Calculated properties

Cu2MnSiS4 (I-42m); GGA-PBEsol; bulk modulus: 88 GPa
SrLa5Ag6 (Cmmm); SOGGA; electronic density of states near the Fermi level (within about 0.4 eV): 0.997 states/eV per atom
Sc₃PdGa₂(101) surface (P4/mmm), slab thickness = 9.4 Å; HISS; calculated E_gap: 0.00 eV
RuCuZn2 (C2/m), neutral Ru vacancy, 36-atom cell, from the pure elements; BEEF-vdW (remark: doubtful: it includes the strain energy of another functional's geometry); formation energy: 0.79 eV